crystal & system & method & remark & length of the Cl–Hf bond [Å] & Cl(adsorbate)-Ga(surface) bond distance [Å] & height h above the top non-H atom of the adsorbate-free slab [Å] \\
\hline
pristine In$_{0.5}$Ga$_{0.5}$As (110) facet & Cl atom (bonded to Hf, and to Ga of the surface) of intact adsorbed HfCl4, adsorbed at a surface density of 0.69 × 10¹⁴ per cm² & r2SCAN+rVV10 & the alloy is an ordered stand-in & 2.50 & 2.50 & 1.2 \\